Computed values

With r2SCAN, we obtain for a nearest-neighbor H_i–Mg_Ga pair in GaAs (gallium arsenide) (defect charge of 0) (remark: such values missed their lab check; one k-point can split like atoms by about 0.3 eV) an initial-state As 3d binding-energy shift from the perfect crystal (one atom 2.4 Å from the defect's centre) of 0.52 eV, an initial-state As 3d binding-energy shift from the perfect crystal (one atom 2.6 Å from the defect's centre) of -0.45 eV, an initial-state As 3d binding-energy shift from the perfect crystal (mean over 2 atoms 2.9 Å from the defect's centre) of -0.49 eV, an initial-state As 3d binding-energy shift from the perfect crystal (mean over 2 atoms 4.4 Å from the defect's centre) of 0.05 eV and an initial-state As 3d binding-energy shift from the perfect crystal (one atom 5.8 Å from the defect's centre) of 0.08 eV.
With optB88-vdW//rev-vdW-DF2, we obtain for the decomposition of surface-bound SiH4 to surface-bound SiH3 and H on Si-terminated PtSi(011) (b < a < c) bearing an F precoverage of 10.1 per nm² (slab area 1.58 × 10⁻¹⁴ cm² per cell) (remark: the same calculation in rev-vdW-DF2 missed its lab check on clean surfaces' barriers; the surface itself rearranges; the layer rearranges into a lower form than its reference; an adsorbed state may be short-lived; it may split as it lands; the layer has a lower arrangement that the search missed; counts from the reactant's rearranged layer; the top may be too high, as its layer is in a higher form than the reactant's; may include a further rebuilding of the surface; the barrier may be too low, as DFT didn't follow the whole path) an activation barrier from the adsorbed reactant of 1.00 eV.
Calculations on an O vacancy near the interface of amorphous La2O3 on amorphous HfO2 (0.5 Å into the amorphous HfO2 from interface 1, at a site bonded to 2 Hf + 2 La) with HISS (remark: one site in one model; a lower structure may be missing; the same calculation in HSE06 missed its lab check) yield an effective correlation energy U (charge +1) of 0.09 eV.
With r2SCAN, we obtain for La/W co-doped tetragonal ZrO2 (P42/nmc) with 12.5% La and 6.25% W on the cation sites (unstressed, disorder represented by a single Zr26La4W2O64 quasirandom cell) (remark: not checked against measurements; the tetragonal cell is distorted, and is tetragonal only on average; the cell is held, and may deform if free) a mean optical permittivity of 4.99.